{"compound": "vacuum-separated HfO2 (010) slab containing 4 cation planes and constructed from the non-centrosymmetric orthorhombic structure (space group Pca2_1)", "system": "polar axis along c, clean surfaces", "method": "PBEsol on r2SCAN+rVV10 geometries", "remark": "not checked against measurements; it may have no barrier to the lower form; only metastable", "surface energy (mean of both faces) [J/m2]": 1.90, "energy relative to the bulk monoclinic (P21/c) phase [meV per cation]": 840.7, "magnitude of the difference between its faces' vacuum levels [eV]": 0.00}
{"compound": "aqueous cleavage of the Si-H bond of Si(AsH2)(SiH3)(OH)-H (a cluster model of silicon with arsenic) by F⁻", "system": "3 additional explicit water molecules, 1 M etchant, associative mechanism", "method": "ωB97M-V/SMD//B3LYP-D4", "remark": "this method missed its lab check", "electronic energy of the product complex relative to the separated reactants [kJ/mol]": -86.0}